Task: estimate the r²SCAN result for C on Si's site with added F near the interface of nitrided SiO2 on the polar faces of 4H-SiC (5.8 Å into the 4H-SiC from interface 1, the Si face, (0001), of 4H-SiC against nitrided SiO2) (remark: one site in one model; a metastable level in HSE06; the same calculation in HSE06 missed its lab check).
Answer: position of the +1/0 charge transition level relative to the valence-band maximum of 4H-SiC 1.62 eV and position of the 0/-1 charge transition level relative to the valence-band maximum of 4H-SiC 1.29 eV